Simulation summary

Crystal & Space group & Case & Theory & Result \\
\hline
ordered In$_{0.4}$Ga$_{0.4}$Al$_{0.2}$N & Cm, No. 8 & neutral native N interstitial (N$_{i}$), 30 atoms per supercell & DSH & theoretical gap between filled and empty levels 0.771 eV; net spin moment of the cell 1 μB; largest spin moment on one atom 0.304 μB \\
stannite-type Cu$_2$ZnGeTe$_4$ & - & Sc atom occupying a Ge lattice site (ScGe), 1 out of 4 & DFT-PBEsol & theoretical gap between filled and empty levels 0.000 eV \\